Simulation summary

zinc-blende AsGa, Mg_Ga-Si_Ga complex, in the q = 0 charge state | r²SCAN | net atomic charge from Bader analysis for one As atom 1.4 Å from the center of the defect -1.01 e | average Bader charge of 2 As atoms 3.1 Å from the defect center -0.75 e | average Bader charge of 2 As atoms 3.3 Å from the defect center -0.93 e | average Bader charge of 4 Ga atoms 3.5 Å from the defect center 0.67 e | net atomic charge from Bader analysis for one As atom 4.2 Å from the center of the defect -0.77 e | net atomic charge from Bader analysis for one As atom 4.3 Å from the center of the defect -0.94 e